First-principles data

NiZnC4N4 (space group P4_2/mcm), 6 GPa by DFT-HSE06 => volume change -16.79 %
Ni3AuIn2 (space group P6/mmm) by DFT-r2SCAN => volume 16.7 Å³/atom
LaMgPS (space group R-3m) by DFT-r2SCAN => Hill shear modulus 28.25 GPa, Hill Young's modulus E_H 73.73 GPa, c11 99.80 GPa, c12 55.00 GPa, c13 44.19 GPa
AgCuAl2S4 (space group I-42m) by DFT-HSE06 => volume 19.9 Å³/atom
SrNiPb3 (space group I4mm) by r2SCAN+rVV10 => computed VBM–CBM gap 0.00 eV
SiCP2 (space group Pmn21) by r2SCAN+D3(BJ) => volume 14.5 Å³/atom
Ru3Ni2Al5 (space group P2/m), +1.5% (001) biaxial strain by DFT-PBEsol => electronic DOS in a window of about ±0.2 eV centered on the Fermi energy 0.249 states/eV per atom, E_strained − E_unstrained 6.054 meV per atom, avg. in-plane stress (+ = tension) 5.256 GPa
ordered BaMg0.5Hg0.5As2 (space group I-4m2) by DFT-PBEsol => ΔH_f -0.71 eV per atom